Simulation summary

We ran HSE06 ΔSCF on r2SCAN geometries on an O atom (neighbours Ga at 1.83 Å (which has 4 O), Zn at 1.91 Å (4 O), In at 2.31 Å (6 O); 2.6 Å from the defect) at interstitial H (charge -1; as H on metal; nearest metals Zn at 1.6 Å, Zn at 1.9 Å, Ga at 2.5 Å, Zn at 2.6 Å and Ga at 3.0 Å) in a-In–Ga–Zn–O with cation ratio In:Ga:Zn = 1:1:2 (remark: not checked against measurements; a learned potential made the glass; usually not the lowest form at this charge; without the cell's charged background, about 0.2 eV higher per unit of positive charge) and found that its O 1s core-level shift (CLS) from the mean O binding energy in the pristine film is -0.82 eV. When the elementary step N2O* ⟶ NO* + N* on an Ir(111) surface precovered with hexafluoroacetylacetonate at 1.9 nm⁻² (1.61 nm² cell, hfac: hexafluoroacetylacetonate) is calculated with harmonic transition-state theory on r2SCAN+rVV10//rev-vdW-DF2 (remark: the same calculation in rev-vdW-DF2 missed its lab check on clean surfaces' barriers; the barrier may be far too high, as the top wasn't joined to the reactant; no saddle, as the path falls straight to the products), the log10 of the forward rate constant in s⁻¹ at 200 °C is 8.4, the log10 of the forward rate constant in s⁻¹ at 300 °C is 9.3, the log10 of the forward rate constant in s⁻¹ at 400 °C is 9.9, the log₁₀(k_−1/s⁻¹), reverse step, per site with θ = 1 for each reacting adsorbate, T = 300 °C is -1.3 and the log10 of the reactive uptake coefficient at 300 °C, excluding site blocking by the layer is -1.1. When solid Co(C6H12N3OS)3 (C6H12N3OS has SMILES CN(C)C(=O)N=C([S-])N(C)C) (molecular crystal, space group P21/c, 4 formula units per primitive cell) is calculated with r2SCAN+rVV10//rev-vdW-DF2 (remark: the same calculation in rev-vdW-DF2 missed its lab check on differences between like compounds), the electronic energy change on sublimation (no vibrational terms) is 220.0 kJ mol⁻¹ and the sublimation enthalpy at 298 K, estimated as the static lattice energy magnitude minus 2RT is 215.0 kJ mol⁻¹. We ran rev-vdW-DF2 on the band of the C-C stretch of CH3 bonded to C (mixed with the rock of CH3 bonded to C; bend of CH bonded to two C and Ru; the lower in wavenumber of 2 such; one mode per cell) at the reacting site after the step Si-H* + Ru(EtCp)(dmpd) → Si-Ru(EtCp)* + Hdmpd (dmpd = 2,4-dimethylpentadienyl) on Si(100)-(2×1), with one H on each dimer atom (1.2 nm² cell) (remark: not checked against measurements; the product may have lower forms) and found that its out-of-plane IR intensity per cell is 0.1 km/mol. We ran r2SCAN with half a core hole on an O atom (of a hydroxyl; neighbours Ga at 1.91 Å (which has 5 O), In at 2.22 Å (5 O), Ga at 2.30 Å (5 O); H at 1.022 Å; 1.02 Å from the defect) at interstitial H (charge +1; as a hydroxyl; nearest metals Ga at 2.3 Å, In at 2.5 Å, In at 2.5 Å, Ga at 2.6 Å and Ga at 2.8 Å) in amorphous In-Ga-Zn oxide (In:Ga:Zn = 1:4:1) (1 eV broadening, energy scale calibrated to ZnO's measured peak) (remark: such values missed their lab check; a learned potential made the glass) and found that its X-ray absorption onset E_onset at the O K edge (0.25 Mb criterion) is 533.69 eV, its O K-edge XAS centroid (528–548 eV) is 540.25 eV, its location of the 1st of 2 maxima in the O K-edge absorption cross-section is 535.2 eV and its O K-edge photoabsorption peak location (no. 2 of 2) is 541.0 eV. When the reaction O-AlBr2* + NH3 → O-AlBr(NH2)* + HBr (co-reactant's ligand exchange; following O-H* + AlBr3 → O-AlBr2* + HBr; the grafted Al is bonded to one O and one OH of the surface) on α-cristobalite SiO2(101) with 4.9 single silanols per nm² (1.63 nm² cell) is calculated with r2SCAN+rVV10 (remark: not checked against measurements; other bonds change too), the final-state energy with the by-product desorbed, referenced to the isolated reactants is -0.69 eV. When the gas-phase dissociative electron attachment e⁻ + Sn(MeCp)2 → Sn(MeCp)⁻ (rearranged) + MeCp is calculated with PBE0-D3(BJ)//ωB97X-D3(BJ) (remark: not checked against measurements), the thermochemical onset at 0 K is 1.80 eV. When a single silicon vacancy near the boundary between SiO2 and (001) Si0.5Ge0.5 epitaxially strained to Si (4.9 Å into the Si0.5Ge0.5 from interface 1, at a site bonded to 2 Ge + 2 Si) is calculated with HSE06 hybrid DFT (remark: one site in one model; one charge is only metastable; the defect moves or rebonds away from this site; a nearby site is lower; a lower state of another sort isn't counted; this method missed its lab check; includes rebonding), the vertical CTL from q = -3 to q = -2 with respect to the Si0.5Ge0.5 VBM is 1.01 eV and the ΔQ between the relaxed geometries of charge states -2 and -3 is 17.5 amu^½ Å. When an ordered monolayer of the thiol C18H38S (R-SH → RS* + H*, R = octadecyl, H* on a surface anion) on bare α-Al2O3(1-102) (2.74 molecules per nm², 2 per cell) is calculated with rev-vdW-DF2 (remark: this kind of calculation missed its lab check; such changes were mostly too negative), the work function change upon coating (vacuum level shift, no band bending) is 0.13 eV. We ran r2SCAN+rVV10 on the removal of one surface atom as ZnBr2(g) on initially pristine wurtzite-phase ZnO (10-10) after 1 O → 2 Br exchange at 1.5 O per nm² (1.34 nm² cell) (remark: not checked against measurements; a rebuilt layer, which a real surface needn't reach; an upper bound) and found that its removal energy at the easiest site found, with any ligands taken from the surface is 3.09 eV. When an O atom (bonded to 2 Ga and 1 Zn; 2.92 Å from the defect) at an O vacancy (charge 0; the missing O was bonded to 1 In and 3 Ga; nearest metals Ga at 1.4 Å, In at 2.0 Å, Ga at 2.3 Å, Ga at 2.6 Å and Ga at 3.5 Å) in amorphous In-Ga-Zn oxide (In:Ga:Zn = 1:2:1) is calculated with r2SCAN meta-GGA (remark: such values missed their lab check; a learned potential made the glass), the ¹⁷O quadrupolar coupling constant C_Q is 5.69 MHz and the electric-field-gradient (EFG) asymmetry η is 0.22. When silver atoms randomly occupying ruthenium lattice sites in ruthenium metal (P6_3/mmc) (3.1 per 100 lattice sites, atoms at rest, averaged over directions) is calculated with PBEsol + Kubo-Greenwood, the ρ_res is 12.0 uOhm cm and the ρ_res/c (c = defect concentration) is 3.8 μΩ cm per % of sites. We ran LAK ΔSCF on r2SCAN geometries on a Ti atom (bonded to 3 N at 2.00 to 2.09 Å, 1 F at 2.12 Å and 1 O at 2.19 Å; bonded to the added F; in the electrode's outer plane that the polarization points away from) at interstitial F (2.1 Å into the orthorhombic Hf0.5Zr0.5O2 from the electrode's outer plane that the polarization points away from) in a stack of o-Hf0.5Zr0.5O2 layer with TiN(111) contacts on both sides and a surplus of 5.6 O atoms per nm² (remark: atoms' shifts narrowly missed their lab check; one small model of the interface; the oxide has a head-to-head domain wall) and found that its Ti 2p3/2 CEBE (zero at EF, scale calibrated to one measured line) is 454.85 eV and its Ti 2p BE shift vs. the mean BE inside the defect-free electrode is -0.17 eV. We ran PBE0-D3(BJ)//ωB97X-D3(BJ) on gaseous Ni(CO)2 (name: dicarbonylnickel) (remark: the double hybrid and the other functionals disagree) and found that its electron affinity (adiabatic) is 0.67 eV. We ran HSE06 hybrid DFT on O-deficient site (V_O) with added N close to the a-SiO2/a-InGaZnO4 interface (6.3 Å into the amorphous InGaZnO4 from interface 2) (remark: one site in one model; an unsure charge correction; a lower structure may be missing; not checked against measurements) and found that its binding energy Eb referenced to an isolated N atom, positive for a bound state, for the Fermi level at the conduction band minimum of amorphous InGaZnO4 is 3.34 eV. We ran HISS on a P-on-Ga antisite defect (PGa) in zincblende gallium(III) phosphide (F-43m) (net spin 0 μB at charge +2 and 1 μB at charge +1) (remark: other motions may carry the capture; such barriers missed their lab check, and real ones can be far lower) and found that its Marcus activation energy for electron capture by the defect in charge state +2 is 0.23 eV. We ran HSE06 on r2SCAN geometries on amorphous SiOₓ (x = 1.75) containing one interstitial Co atom (mean over cells' lowest sites) (remark: not checked against measurements; the glass is a bond-switching model; this method may prefer other sites) and found that its acceptor level (0/-) above Ev is 4.20 eV. When the reaction N-AlMe(OiPr)* + NH2 → N-Al(NH2)(OiPr)* + Me (ligand's substitution by a radical; following N-H* + AlMe2(OiPr) → N-AlMe(OiPr)* + CH4; the grafted Al is bonded to one N and one NH2 of the surface) on AlN(10-10) with full NH2 coverage of the surface Al sites and full H coverage of the surface N sites (one per site) (0.93 nm² cell) is calculated with r2SCAN+rVV10, the transition-state interatomic distance of the Al–N bond made in the reaction is 1.89 angstrom, the transition-state interatomic distance of the Al–C bond broken in the reaction is 2.77 angstrom and the lower limit of the transition-state imaginary frequency is 185 cm-1. When a surface Cl atom (bonded to Ge, and to Al of the adsorbate; 0.1 Å above the adsorbate-free surface's top heavy atom) beside reacted AlMe2Cl (split into CH3AlCl2 (with Cl from the slab, on Cl) and CH3 (on Si)) on chlorine-passivated Si0.5Ge0.5(100)-2×1 surface (one Cl on each dimer atom) (coverage 0.82 per nm²) is calculated with r2SCAN on r2SCAN+rVV10 geometries (remark: one random arrangement of the alloy; other products may be lower), the initial-state Bader charge of Cl (no core hole) is -0.63 e and the Bader charge on core-ionised Cl, counting the hole's positive charge is -0.01 e. When the recoil ejection of WH from the surface of (110)-oriented tungsten with 21.2 × 10¹⁴ hydrogen atoms/cm² added to its bare surface (kick along the outward normal to the group WH as a whole with ligands that it shared with its neighbours, which has 10 W-W, 3 W-H and 1 H-W bonds to the surface and whose W lies 1.21 Å below the highest atom, 0.85 nm² cell at 0 K, one trajectory after a recoil of 10.95 eV, the departing fragment being the kicked atoms with any ligands that hung on them, less any that have broken away) is calculated with r2SCAN molecular dynamics, the normal kinetic energy of the departing fragment at 200.99 fs is 0.31 eV and the normal kinetic energy of the departing fragment at 295.12 fs is 0.27 eV. We ran HSE06 hybrid DFT on a F–F defect pair (FO–FO) in HZO (Pc) (polar orthorhombic phase, Hf and Zr in alternate (001) planes, charge +1, spin 1/2, on the O site with 1 Hf and 2 Zr at a mean 2.11 Å and the O site with 2 Hf and 1 Zr at a mean 2.11 Å, about C1 symmetry, nucleus: F with 2 Hf at 2.14 to 2.28 Å and 1 Zr at 2.33 Å, part of the defect, 2.33 Å from the atom with the most spin) (remark: this charge is never the stable one) and found that its N↑ − N↓ in the atom's Voronoi cell is 0.011 electrons. We ran r2SCAN meta-GGA on interstitial N paired with W substituting for Mo in molybdenum (Im-3m) (108-site supercell, 3.93 Å apart, sharing 1 host neighbour, N beside 6 Mo) (remark: not checked against measurements) and found that its binding energy (positive for attraction) is -0.029 eV. We ran RPBE on RuAl (CsCl prototype), Σ3 (111)[1-10] symmetric tilt grain boundary, Ta on Ru site (one solute atom per 0.62 nm²) (remark: not checked against measurements) and found that its energy change on moving the solute from a substitutional site in bulk RuAl to the most stable segregation site is -0.48 eV. We ran RPBE//rev-vdW-DF2 on AlH(CH3) adsorbed on Al-terminated Al3Ti(110) precovered with 15.0 F per nm² (1.4 nm² cell) (remark: the same calculation in rev-vdW-DF2 missed its lab check on clean surfaces; the surface itself rearranges; the layer has a lower arrangement that the search missed; may include a further rebuilding of the surface; it binds differently on the clean surface) and found that its ΔE_ads relative to the clean surface (positive = weaker adsorption) is -0.16 eV.